DFT results

According to r2SCAN+rVV10, MeCpPtMe3/Mo(110) (clean surface) (molecular adsorption, coverage 0.89 nm⁻²) (remark: partly dissociated, with a bond stretched by over 18%) has a largest Pt-C bond length change upon adsorption of 2.332 Å, a largest change in C-C bond length on adsorption of 0.105 Å and a largest C-H bond length change upon adsorption of 0.064 Å.